First-principles data

Task: estimate the PBEsol result for TiZrMo2Si2 [I4mm] (remark: without LO-TO splitting).
Answer: highest phonon wavenumber at q = 0 (without LO–TO splitting) 394 cm⁻¹

Task: estimate the r²SCAN result for SrIn2I4 [C2/m] (at 1 GPa) (remark: without LO-TO splitting).
Answer: highest phonon wavenumber at q = 0 (without LO–TO splitting) 137 cm⁻¹

Q: What does AM05 give for sodium sulfhydrate (NaHS) [P21/m] (on the lattice of NaHSe) (remark: without LO-TO splitting)?
A: The highest phonon wavenumber at q = 0 (without LO–TO splitting) is 2503 cm⁻¹.

Task: estimate the PBEsol result for TiPd5Sb [P4/mmm] (remark: without LO-TO splitting).
Answer: highest phonon wavenumber at q = 0 (without LO–TO splitting) 237 cm⁻¹